Simulation summary

HISS predicts that the vacancy–zirconium complex (V_O–Zr_Ga) in monoclinic gallia (on a 6-coordinated Ga (⟨Ga–O⟩ = 2.00 Å) and a 4-coordinated O (⟨O–Ga⟩ = 2.01 Å), M = 1 μB (q = +2) and 0 μB (q = +1), metastable structure at q = +2, +1) (remark: one charge is never the lowest (negative U); the pair isn't bound at some charges; the host also self-traps holes; such barriers missed their lab check, and real ones can be far lower) has a classical hole trapping barrier from configuration-coordinate potential energy curves, defect charge +1 before capture of 0.64 eV and a hole capture barrier from Marcus theory (initial charge state +1) of 0.52 eV. r²SCAN+rVV10 gives a single oxygen atom on the (100) face of tantalum (remark: this method missed its lab check on barriers) a minimum activation energy for surface diffusion by hopping of 0.405 eV. r²SCAN gives an additional cobalt atom in the amorphous WO₃ matrix (q = +3, midgap Fermi level, mean over the most stable site in each supercell) (remark: not checked against measurements; a learned potential made the glass; the glass settled further in some cells) a dissolution energy relative to bulk Co of -2.64 eV and a solution energy relative to a free Co atom of -7.27 eV. r²SCAN + transition-state theory predicts that interstitial hydrogen in amorphous indium gallium zinc oxide (In:Ga:Zn = 2:1:3) (N = 162 atoms, sample 7) (remark: a learned potential made the glass; the activation energy is too high, to judge by measurements) has a log10 of the diffusion prefactor in cm²/s (charge +1, 100 to 400 °C) of -1.8. r²SCAN predicts that an O atom (bonded to 4 Zn; 3.46 Å from the defect) at an O vacancy (charge +2; the missing O was bonded to 4 Zn; nearest metals Zn at 2.0 Å, Zn at 2.1 Å, Zn at 2.3 Å, Zn at 2.5 Å and Zn at 3.3 Å) in indium zinc oxide (amorphous, 1 In per 5 Zn) (remark: not checked against measurements; a learned potential made the glass; includes a lasting rearrangement of the glass; without the cell's charged background, about 0.2 eV higher per unit of positive charge; with the core hole its sign may differ) has an initial-state ΔBE(O 1s) vs. the O mean in the defect-free film of -0.36 eV and a change in the atom's initial-state O 1s binding energy on introducing the defect of 0.09 eV. ωB97M-V//r²SCAN+rVV10 gives acetic acid adsorbed on bare anatase TiO2(001) (coverage 0.78 per nm², reacted: split into C2H3O2 (on Ti) and H (on O), 1 O-H bond opened) (remark: the real surface's reconstruction is left out; the surface is metastable, as it has a lower form; other products may be lower) an energy change on reactive adsorption of the gas-phase molecule (negative if exothermic) of -2.79 eV. PBEsol on HSE06 geometries predicts that a niobium atom occupying an aluminum lattice site (Nb_Al) in corundum (aluminium oxide) (charge -1, spin 3/2, about C3 symmetry, nucleus: Nb with 6 O at 2.11 to 2.16 Å, part of the defect and with the most spin) (remark: not checked against measurements) has a nuclear quadrupole coupling constant for niobium-93 of -12.6 MHz. HSE gives the potassium interstitial (Kᵢ) in rhombohedral bismuth(III) telluride (each chemical potential set to the energy per atom of the pure element) (remark: a lower state may be missing; not checked against measurements) a formation energy with the Fermi level at midgap of -0.58 eV, a thermodynamically stable charge state at E_F = E_VBM + E_g/2 of 1 e and a charge-state +1 formation energy (E_F at the VB maximum) of -1.02 eV. HSE predicts that interstitial H in amorphous In-W oxide (In:W = 14:1) (Fermi level at the conduction band minimum, against ½H2) (remark: a learned potential made the glass; not checked against measurements; single trapped electrons weren't searched, and may be lower in hybrids) has a site-to-site standard deviation of the formation energy in charge state +1 of 0.25 eV and a std. dev. of ΔE_f among defect sites (charge state -1, only hydride sites kept at -1) of 0.22 eV. r²SCAN on r²SCAN+rVV10 geometries gives a surface N atom (bonded to 3 Si, and to Si of the adsorbate; 1.5 Å below the adsorbate-free surface's top heavy atom) beside the adsorbed product of the step SiCl3* → SiCl2* + Cl* (earlier: Si2Cl6 dissociates at its bond to SiCl3; SiCl3 = trichlorosilyl) on pristine (0001) facet of β-phase Si₃N₄ (at a coverage of 0.67/nm²) (remark: the surface is metastable, as it has a lower form; the product may have lower forms) an initial-state Bader charge of N (no core hole) of -2.31 e and a final-state partial charge on N from Bader analysis, including the charge of the core hole of -1.76 e. rev-vdW-DF2 gives bond cleavage in adsorbed CHOH yielding COH* + H* on the Mo/Si termination of tetragonal MoSi₂(110) (remark: not checked against measurements) a reaction energy with each species adsorbed separately of -0.38 eV. G0W0@ωB97X-D3(BJ)//ωB97X-D3(BJ) predicts that gaseous Si(NHSiMe3) (name: (trimethylsilylamido)silicon) (remark: not checked against measurements) has an ionization energy of occupied level 1, counted from the highest, degenerate levels grouped of 6.7 eV, an ionization energy of occupied level 2, counted from the highest, degenerate levels grouped of 10.0 eV, an ionization energy of occupied level 3, counted from the highest, degenerate levels grouped of 10.2 eV, an ionization energy of occupied level 4, counted from the highest, degenerate levels grouped of 10.6 eV, an ionization energy of occupied level 5, counted from the highest, degenerate levels grouped of 11.2 eV and an ionization energy of occupied level 6, counted from the highest, degenerate levels grouped of 11.7 eV. TASK on r²SCAN+rVV10 geometries gives 2H-phase MoTe₂ (P63/mmc) with 2.08% I-for-Te substitution (dopant concentration 5.4×10²⁰ cm⁻³) (periodically doped bulk layered solid, neutral dopants, cell held at the pristine r2SCAN+rVV10 size and shape, no spin-orbit interaction) (remark: not checked against measurements) a Fermi energy referenced to the CBM (RBA, dopant-free host, same electron density) of 0.073 eV and a N(E_F) of the undoped host with rigid bands filled to the same electron concentration of 1.2e+22 per eV per cm³. PBEsol + harmonic transition-state theory on rescaled r²SCAN geometries and vibrations predicts that Cl migration by the interstitial mechanism in WC (space group P-6m2) (at rest Cl takes a site of C and pushes that atom out, in the fastest direction, nearly isotropic) (remark: not checked against measurements; the small cell strains the interstitial, raising its energy; the small cell strains the saddle, raising its energy; a lower path may have been missed; most of the impurity would be trapped at vacancies, so a measured diffusivity would be lower) has a log₁₀ D (D in m²/s) at 100 °C of -70.4, a log₁₀ D (D in m²/s) at 400 °C of -42.0, a log₁₀ D (D in m²/s) at 800 °C of -28.8, an apparent activation energy of the diffusion coefficient at 400 °C of 4.72 eV and a base-10 logarithm of the Arrhenius prefactor for diffusion in m²/s at 400 °C of -6.6. PBE0-D3(BJ)//ωB97X-D3(BJ) gives the gas-phase abstraction Ti(CH3CH(CH3)O)4 + CH3 → Ti(CH3CH(CH2)O)(CH3CH(CH3)O)3 + CH4 (remark: the same calculation in ωB97M-V missed its lab check on transition metals' reaction enthalpies) a reaction enthalpy ΔH_r (298 K) of -10.8 kJ mol⁻¹. r²SCAN gives the vacancy–silicon complex (V_O–Si_Y) in cubic yttrium(III) oxide (space group Ia-3) (charge state -1, at the Y site coordinated by 6 O at 2.25–2.33 Å) (remark: such values missed their lab check, which had only other elements) an initial-state Y 3d core-level shift ΔE_B with respect to the perfect crystal for the atom at 4.2 Å from the defect centre of -0.51 eV and an initial-state Y 3d core-level shift ΔE_B with respect to the perfect crystal for the atom at 5.0 Å from the defect centre of -0.46 eV. r²SCAN ΔSCF predicts that the hydrogen–boron complex (Hᵢ–B_Si) in hafnium orthosilicate (space group I4₁/amd) (charge 0, atom: O with 1 H at 0.97 Å, 2 Hf at 2.10 to 2.21 Å and 1 B at 2.26 Å, 1.0 Å from the defect) (remark: such values missed their lab check) has an O 1s binding energy shift with respect to the pristine bulk of 0.37 eV, an O 1s initial-state CLS vs. defect-free bulk of 0.17 eV and a final-state contribution to the O 1s core-level shift relative to the perfect crystal of 0.20 eV. ωB97M-V/SMD//B3LYP-D4 predicts that HF-mediated Al–N bond scission in the AlN model cluster Al(NH₂)₂(NH₃)-NHAl(NH₂)₂(NH₃) in water (with 3 extra explicit water molecules and 1 M etchant, route where the new group first attaches to the metal) (remark: this method missed its lab check; includes the metal's uptake of water; the metal may hold too few waters; forms with a further bridge, which can be much lower, were left out) has a ΔG of the reactant complex vs. separated reactants (25 °C) of -260.5 kJ mol⁻¹, a Gibbs energy of activation Δ‡G for TS1 measured from the isolated reactants (formation of the Al-F bond, 25 °C) of -218.2 kJ mol⁻¹, a ΔG(INT) relative to isolated reactants (bond unbroken, new metal-bound group other than H₂O, T = 25 °C) of -266.7 kJ mol⁻¹, a Gibbs free energy of TS2 (Al–N bond cleavage) relative to the separated reactants at 25 °C of -221.0 kJ mol⁻¹ and a ΔG of the product complex vs. separated reactants (25 °C) of -280.3 kJ mol⁻¹. PBEsol (partly with r²SCAN force constants) + T-matrix predicts that Pd on In's site in bixbyite In2O3 (space group Ia-3) (S6-symmetric In site, charge +1) (remark: not checked against measurements; the defect's scattering is probably a little low; a charged defect's resonance can depend on the cell's size) has a lowest phonon scattering resonance frequency (sharp or broad) from phase-shift analysis of 4.6 THz. DD-PBE0 on HSE06 geometries predicts that the silicon–boron complex (Si_Al–B_Al) in wurtzite aluminum nitride (space group P6₃mc) (charge 0, spin 1/2, about C1 symmetry, nucleus: N with 1 B at 1.59 Å and 3 Al at 1.90 to 1.92 Å, 1.59 Å from the atom with the most spin) has an isotropic hyperfine parameter A_iso of ¹⁴N of 14.0 MHz, a dipolar hyperfine coupling T of ¹⁴N (A∥ = A_iso + 2T) of 1.98 MHz, a C_Q(¹⁴N) of 1.41 MHz and a Voronoi spin population of the atom of 0.046 electrons. r²SCAN ΔSCF on HSE06 geometries gives an N atom (bonded to 3 Si at 1.72 to 1.79 Å; 4.8 Å from the defect's centre; 5.3 Å into the amorphous Si3N4 from the interface at the N face (000-1) of GaN) at an N vacancy (charge +1; 5.1 Å into the amorphous Si3N4 from the interface at the Ga face (0001) of GaN) in a stack of slab of GaN with Si₃N₄-covered polar faces (remark: atoms' shifts narrowly missed their lab check; one small model of the interface; includes a wider rearrangement of the stack; atoms move off their sites; a lower structure may be missing; includes this model's interface dipole) a ΔE_B(N 1s) with respect to the mean E_B inside the GaN without the defect of 0.25 eV. r²SCAN predicts that an O atom (bonded to 3 In and 1 Zn; 3.83 Å from the defect) at interstitial H (charge +1; as a hydroxyl; nearest metals In at 2.6 Å, Ga at 2.7 Å, In at 2.7 Å, In at 3.3 Å and In at 3.4 Å) in amorphous In-Ga-Zn oxide (In:Ga:Zn = 10:1:1) (remark: such values missed their lab check; a learned potential made the glass; includes a lasting rearrangement of the glass) has a ¹⁷O quadrupolar coupling constant C_Q of 2.43 MHz and an electric field gradient asymmetry parameter of 0.29. HSE06 + a hydrogenic model with r²SCAN's band mass gives the silicon interstitial (Siᵢ) in rock-salt lead(II) selenide (space group Fm-3m) (remark: a lower state may be missing; spin-orbit coupling matters here, and is left out; this method missed its lab check) a (+2/+1) thermodynamic transition level above the valence band edge of 0.72 eV, a (+2/+1) thermodynamic transition level below the conduction band edge of 0.00 eV, a (+1/0) thermodynamic transition level above the valence band edge of 0.72 eV and a donor ionization energy (+1/0) of 0.00 eV. RPBE//rev-vdW-DF2 predicts that SiH2Cl2 adsorbed on Si-terminated MnP-type RhSi(011) (axes b < a < c) precovered with 12.6 Si per nm² (1.58 nm² cell) (remark: the same calculation in rev-vdW-DF2 missed its lab check on clean surfaces; the search may have missed a lower arrangement of the layer) has a binding energy to the surface (negative if bound) of 0.22 eV. HSE06-D3(BJ)//r²SCAN+rVV10 predicts that the reaction TaCl5 → TaCl4* + Cl* (dissociative adsorption) on bare m-HfO₂(-111) (1.31 nm² supercell) (remark: r2SCAN+rVV10 missed its lab check on barriers) has an activation energy E_a measured from the adsorbed state of 0.46 eV, a transition-state energy relative to the separated reactants of -3.32 eV and an E_a (reverse) of 0.74 eV. r²SCAN gives the complex formed by a vanadium atom occupying a silicon lattice site and a scandium atom occupying a silicon lattice site in 4H-silicon carbide (space group P6₃mc) (4H polytype, charge 0, on the Si site with 4 C at 1.88 to 1.89 Å and the Si site with 4 C at 1.89 to 1.90 Å, atom: V with 4 C at 1.83 to 1.96 Å, part of the defect) a ground-state partial charge on vanadium from Bader analysis of 1.58 e. r²SCAN+rVV10 predicts that HBr on clean Re(0001) (associative (non-dissociative) adsorption at 0.95 nm⁻²) (remark: at best metastable, as a reacted form is lower in r2SCAN+rVV10) has a surface distortion energy of 0.04 eV, a ΔE_def of the adsorbate of 0.00 eV, an interaction energy of the deformed adsorbate and surface of -0.56 eV, a non-local van der Waals contribution to the adsorption energy of -0.23 eV, a ΔZPE_ads of 0.03 eV and a highest harmonic vibrational frequency of the adsorbate of 2440 cm-1. G0W0@ωB97X-D3(BJ)//ωB97X-D3(BJ) gives gaseous GeF4(NCMe) (name: (acetonitrile)tetrafluorogermanium) (remark: not checked against measurements) an ionization energy of occupied level 11, counted from the highest, degenerate levels grouped of 20.1 eV, an ionization energy of occupied level 12, counted from the highest, degenerate levels grouped of 26.3 eV, an ionization energy of occupied level 13, counted from the highest, degenerate levels grouped of 30.2 eV, an ionization energy of occupied level 14, counted from the highest, degenerate levels grouped of 36.3 eV and an ionization energy of occupied level 15, counted from the highest, degenerate levels grouped of 37.2 eV. optB88-vdW//rev-vdW-DF2 predicts that the reaction Co(CO)4* → Co(CO)3* + CO* on Co/Si-terminated CoSi(100) precovered with 12.8 H per nm² (1.17 nm² cell) (remark: the same calculation in rev-vdW-DF2 missed its lab check on clean surfaces' barriers; the clean surface's value is doubtful; further bonds break past the saddle) has a change in apparent activation energy relative to the clean surface, both measured from the gas phase of 1.73 eV. PBE0-D4//rev-vdW-DF2 predicts that the sublimation In2(C2H6NO)2(Et)4(s) → In2(C2H6NO)2(Et)4(g) (C2H6NO has SMILES NCC[O-]) (molecular crystal, P21/c symmetry, primitive-cell Z = 2, hypothetical structure with the Al analogue as template) (remark: the same calculation in rev-vdW-DF2 missed its lab check on differences between like compounds) has a static sublimation energy without vibrational contributions of 117.3 kJ mol⁻¹, a molar sublimation enthalpy Δ_subH_m(298 K) of 113.6 kJ mol⁻¹ and a D4 term of the sublimation energy excluding zero-point and thermal effects of 112.3 kJ mol⁻¹. PBEsol on HSE06 geometries gives Tc on Ga's site in InGaZnO4 (space group P2/m) (Ga and Zn ordered in rows, charge +1, spin 3/2, about Cs symmetry, nucleus: Ga with 4 O at 1.88 to 1.91 Å, 3.2 Å from the atom with the most spin) (remark: the isotropic part lacks core polarization) a Fermi contact term for ⁶⁹Ga of 51.8 MHz and a dipolar hyperfine coupling T(⁶⁹Ga) (A∥ = A_iso + 2T) of 1.64 MHz. transition-state theory on RPBE with r²SCAN+rVV10's prefactor gives a single Mn adatom on bare NiAl(110) (remark: the same calculation in r2SCAN+rVV10 missed its lab check on barriers) an adatom hop rate per path along the easy diffusion direction at 25 °C of 2.3e+06 s⁻¹, an adatom hop rate per path along the easy diffusion direction at 100 °C of 4.4e+07 s⁻¹, an adatom hop rate per path along the easy diffusion direction at 250 °C of 1.3e+09 s⁻¹ and an adatom hop rate per path along the easy diffusion direction at 400 °C of 8.4e+09 s⁻¹.